Simulation summary

CaNiZnSi2 (calcium nickel zinc silicide) in #119 / r2SCAN / average interband contribution to Im(ε) in the 800–2500 nm range: 21
Pt3Zn2 intermetallic in #123 / r2SCAN / average interband contribution to Im(ε) in the 800–2500 nm range: 38
Hf2MnZn in P4/mmm / r2SCAN / average interband contribution to Im(ε) in the 800–2500 nm range: 16
FeNiP (iron nickel phosphide) in #129 / r2SCAN / average interband contribution to Im(ε) in the 800–2500 nm range: 30
V3Co5 intermetallic in #65 / r2SCAN / average interband contribution to Im(ε) in the 800–2500 nm range: 41
ScNbZn17 in R3m / r2SCAN / average interband contribution to Im(ε) in the 800–2500 nm range: 43
SrCuAs2 (strontium copper arsenide) in #63 / r2SCAN / average interband contribution to Im(ε) in the 800–2500 nm range: 8.8
Pt5Cu2 intermetallic in #15 / r2SCAN / average interband contribution to Im(ε) in the 800–2500 nm range: 81
Rh2IrGa4 intermetallic in #65 / r2SCAN / average interband contribution to Im(ε) in the 800–2500 nm range: 24
SnY4TeSe2 in #10 / r2SCAN+rVV10 / average interband contribution to Im(ε) in the 800–2500 nm range: 11
UFe2Ni intermetallic in #123 / r2SCAN / average interband contribution to Im(ε) in the 800–2500 nm range: 37
Ti2Ta2C3 (titanium tantalum carbide) in #12 / r2SCAN / average interband contribution to Im(ε) in the 800–2500 nm range: 31
TaNiGe in P4/nmm / r2SCAN / average interband contribution to Im(ε) in the 800–2500 nm range: 32
V4Ru5Ir intermetallic in #12 / r2SCAN / average interband contribution to Im(ε) in the 800–2500 nm range: 57
MnRh5S (manganese rhodium sulfide) in #123 / r2SCAN / average interband contribution to Im(ε) in the 800–2500 nm range: 61
Ta6Mo5Sn intermetallic in #71 / r2SCAN / average interband contribution to Im(ε) in the 800–2500 nm range: 47